Computed values

According to rev-vdW-DF2, H transfer to the surface (Si3H8* → SiH3SiH2SiH2* + H*) on the Si-terminated (112) slab of tetragonal MoSi2 with a preadsorbed Br layer of 6.5 atoms nm⁻² (slab cell with a surface area of 1.24 nm²) (remark: the layer has a lower arrangement that the search missed; the surface itself rearranges; the layer rearranges into a higher form than its reference, and a lower one may exist) has a Si-H bond length in the transition state (breaking bond) of 1.81 Å, an imaginary frequency of the transition state (magnitude, rigid slab) of 672 cm⁻¹, a net charge on the adsorbate at the saddle point (Bader partitioning) of -0.17 e and an E_ZPE(TS) − E_ZPE(IS) of -0.07 eV.